Simulation summary

With r2SCAN, we obtain for a neutral strontium vacancy defect in ThSr2Ge4O12 (space group P4/nbm) a change in net spin moment caused by a single vacancy of 0.00 Bohr magnetons. With r2SCAN, we obtain for PdPt4Au (space group C2/m) an E_form of -0.02 eV/atom. Calculations on PtTa2S6 (space group Cc) with r²SCAN+rVV10 yield a net magnetic moment μ of 0.00 μB/atom. With r2SCAN, we obtain for Sc4CO3 (space group C2/m) a shear modulus of 128 GPa and a Young's modulus of 311 GPa. Calculations on OsGd2 (space group I4/mmm) with r²SCAN+rVV10 yield an E_form of -0.13 eV/atom. Calculations on Nb2AgF12 (space group P-1) (start: HSE06) with spin-polarised G₀W₀@HSE06 yield an energy of the lowest unoccupied d state relative to the CBM (G0W0 on HSE06) of 0.00 eV. Calculations on a (102) slab of BeMgO2 (space group I-42d) with r2SCAN yield a specific surface energy of 1.40 J/m2. With r2SCAN, we obtain for A15 Ta3Si (space group Pm-3n) a shear modulus of 85 GPa and a Young's modulus of 225 GPa.